Calculated properties

Compound & System & Functional & Remark & Binding energy of the reactant to the surface (negative if bound) [eV] & ΔE$_{rxn}$ (separated reactants → separated products) [eV] & net energy change for adsorption plus surface reaction, starting from separated reactants and excluding product desorption [eV] & Gaseous product desorption energy [eV] \\
\hline
OH-terminated α-cristobalite SiO$_{2}$(101) with 4.9 OH nm⁻² as single silanols & reaction OH* + EtOH → OEt* + H2O (surface group's replacement), 1.63 nm² cell & HSE06-D3(BJ)//r²SCAN+rVV10 with a CCSD(T) cluster correction & not checked against measurements & -0.84 & -0.10 & -0.84 & 0.74 \\